First-principles data

| Formula | Space group | System | Functional | Remark | Specific surface energy [J/m^2] |
|---|---|---|---|---|---|
| (010)-oriented Al2Au4Sr3 surface | C2/m, No. 12 | thickness t = 4.6 Å | HSE06 hybrid DFT | doubtful: it includes the strain energy of another functional's geometry | 0.78 |
| (10-11)-oriented magnesium metagermanate ilmenite surface | - | thickness t = 8.2 Å | vdW-DF-cx | doubtful: it includes the strain energy of another functional's geometry | 1.93 |
| (11-20)-oriented CuNiBa2 surface | R3m, No. 160 | thickness t = 8.6 Å | r2SCAN meta-GGA | - | 0.53 |
| (11-20)-oriented GaNiTlF6 surface | P312, No. 149 | thickness t = 5.2 Å | HSE06 hybrid DFT | - | 0.38 |
| CdHg2S3 | Imm2 | (010) surface, 12.4 Å film | r²SCAN+rVV10 | - | 0.37 |
| (100)-oriented V2BiYO8 surface | I-4m2, No. 119 | thickness t = 10.8 Å | SOGGA | doubtful: it includes the strain energy of another functional's geometry | 0.45 |
| (10-10)-oriented Rh2Mg surface | P63/mmc, No. 194 | thickness t = 4.4 Å | rev-vdW-DF2 | doubtful: it includes the strain energy of another functional's geometry | 1.84 |
| KNaCu2Te2 | P-3m1 | (11-20) surface, 8.8 Å film | SCAN+rVV10 | doubtful: it includes the strain energy of another functional's geometry | 0.51 |
| (110)-oriented Al3IrFe2 surface | P4/mmm, No. 123 | thickness t = 6.2 Å | r2SCAN meta-GGA | doubtful | 1.80 |
| (100)-oriented Zn3Be2SSe4 surface | I-4m2, No. 119 | thickness t = 5.7 Å | r2SCAN meta-GGA | - | 0.49 |
| ScInZnSe3 | P21/m | (001) surface, 9.7 Å film | DFT (PBEsol) | - | 0.41 |
| (100)-oriented NiPt4Fe4 surface | I4/mmm, No. 139 | thickness t = 8.1 Å | HSE06 hybrid DFT | doubtful: it includes the strain energy of another functional's geometry | 2.13 |